Simulation summary

1. Hf on Ta's site in amorphous Ta4N5, mean over sites: PBEsol on r²SCAN geometries (remark: not checked against measurements; a learned potential made the glass; sites were chosen for an easy hop of the host's atom) dopant–vacancy pair binding energy, adjacent Ta vacancy, positive if attractive 0.13 eV, energy barrier for hopping into an adjacent Ta vacancy 0.78 eV, ΔEa vs Ta self-diffusion, vacancy hop (barrier difference − binding) -0.30 eV
2. Li_Ta in a-TaN, arithmetic mean over sites: DFT-r2SCAN (remark: not checked against measurements; a learned potential made the glass; some hops differ from the host atom's; only 2 sites gave a value; sites were chosen for an easy hop of the host's atom) dopant–vacancy pair binding energy, adjacent Ta vacancy, positive if attractive 0.09 eV, ΔEa vs Ta self-diffusion, vacancy hop (barrier difference − binding) -1.91 eV
3. Ir_Ta in a-TaC, arithmetic mean over sites: PBEsol on r²SCAN geometries (remark: not checked against measurements; a learned potential made the glass; some hops differ from the host atom's; some hops don't start from their lowest state; sites were chosen for an easy hop of the host's atom) dopant–vacancy pair binding energy, adjacent Ta vacancy, positive if attractive -0.16 eV, ΔEa vs Ta self-diffusion, vacancy hop (barrier difference − binding) -0.61 eV
4. Mo_Ta in a-Ta₃₆Si₁₄N₅₀, arithmetic mean over sites: DFT-r2SCAN (remark: not checked against measurements; a learned potential made the glass; only 1 site gave a value; sites were chosen for an easy hop of the host's atom) dopant–vacancy pair binding energy, adjacent Ta vacancy, positive if attractive -0.82 eV
5. Ir_Ta in a-Ta₅₀N₃₂O₁₈, arithmetic mean over sites: PBEsol on r²SCAN geometries (remark: not checked against measurements; a learned potential made the glass; some hops differ from the host atom's; sites were chosen for an easy hop of the host's atom) dopant–vacancy pair binding energy, adjacent Ta vacancy, positive if attractive 0.23 eV